DFT results

crystal & space group & system & method & remark & result \\
\hline
C14 ZrMn2 & P63/mmc & no spin & vdW-DF-cx & - & density of states within about 0.4 eV of the Fermi level 1.385 states/eV per atom; energy relative to the ferromagnetic start 1.94 meV per Mn atom \\
NbSSe & P3m1 & - & r²SCAN+rVV10 & doubtful & density of states within about 0.4 eV of the Fermi level 0.681 states/eV per atom \\
CoPdRu2Si8 & No. 160 & at 6 GPa & PBEsol & - & density of states within about 0.4 eV of the Fermi level 0.345 states/eV per atom \\
HfTiN2 & P3m1 & - & vdW-DF-cx & - & density of states within about 0.4 eV of the Fermi level 0.368 states/eV per atom \\